We ran r²SCAN on Au2Al [Fm-3m, cubic] and found that its D(E) averaged from about 0.2 eV below to about 0.2 eV above E_F is 0.317 states/eV per atom and its mean Fermi velocity ⟨v_F⟩ is 13.72 10⁵ m/s. We ran HSE06 on the (100) surface of ScRhAu2 [I4/mmm, tetragonal] (film thickness 5.8 Å) (remark: doubtful) and found that its D(E) averaged from about 0.2 eV below to about 0.2 eV above E_F is 0.547 states/eV per atom. When the (100) surface of TaRuCu2 [I4/mmm, tetragonal] (film thickness 5.4 Å) is calculated with HSE06, the D(E) averaged from about 0.2 eV below to about 0.2 eV above E_F is 0.510 states/eV per atom. We ran BEEF-vdW on the (001) surface of La3PAs2 [Immm, orthorhombic] (film thickness 6.4 Å) and found that its D(E) averaged from about 0.2 eV below to about 0.2 eV above E_F is 0.568 states/eV per atom. We ran LDA on the (100) surface of Sc2AgGa2 [P4/mbm, tetragonal] (film thickness 13.4 Å) and found that its D(E) averaged from about 0.2 eV below to about 0.2 eV above E_F is 0.914 states/eV per atom. When the (11-20) surface of Y2PTe [R-3m, rhombohedral] (film thickness 6.1 Å) is calculated with r2SCAN+SOC (remark: doubtful), the D(E) averaged from about 0.2 eV below to about 0.2 eV above E_F is 0.374 states/eV per atom. We ran LDA on the (311) surface of L12 NbRu3 [Pm-3m, cubic] (film thickness 4.6 Å) and found that its D(E) averaged from about 0.2 eV below to about 0.2 eV above E_F is 1.318 states/eV per atom. We ran rMS-RPBEl on RhPt [R-3m, rhombohedral] and found that its D(E) averaged from about 0.2 eV below to about 0.2 eV above E_F is 1.565 states/eV per atom and its mean Fermi velocity ⟨v_F⟩ is 3.970 10⁵ m/s. We ran r²SCAN on the (110) surface of ZrBi [P4/nmm, tetragonal] (film thickness 11.2 Å) and found that its D(E) averaged from about 0.2 eV below to about 0.2 eV above E_F is 0.502 states/eV per atom. When the (10-10) surface of Y2SnN [P63/mmc] (15.1 Å film) is calculated with LDA, the D(E) averaged from about 0.2 eV below to about 0.2 eV above E_F is 0.482 states/eV per atom. When the (110) surface of RuCuAl2 [Fm-3m] (10.5 Å film) is calculated with r²SCAN, the D(E) averaged from about 0.2 eV below to about 0.2 eV above E_F is 0.398 states/eV per atom. We ran HISS on the (001) surface of HfNb2Sb [Cmcm, orthorhombic] (film thickness 5.3 Å) and found that its D(E) averaged from about 0.2 eV below to about 0.2 eV above E_F is 0.671 states/eV per atom. When TiTaGe [I4/mmm] is calculated with PBEsol, the D(E) averaged from about 0.2 eV below to about 0.2 eV above E_F is 0.578 states/eV per atom. When a (101)-oriented film of Sc3PdGa2 (~9 Å slab cut parallel to {310} of the cubic parent structure, with Al occupying the outermost Ga sites) is calculated with HSE06, the D(E) averaged from about 0.2 eV below to about 0.2 eV above E_F is 0.558 states/eV per atom. We ran PBEsol on the (100) surface of TiV5 [Cmmm, orthorhombic] (film thickness 6.5 Å) and found that its D(E) averaged from about 0.2 eV below to about 0.2 eV above E_F is 1.675 states/eV per atom. We ran HSEsol on the (0001) surface of Zn4Al [R-3m] (10.9 Å film) and found that its D(E) averaged from about 0.2 eV below to about 0.2 eV above E_F is 0.238 states/eV per atom.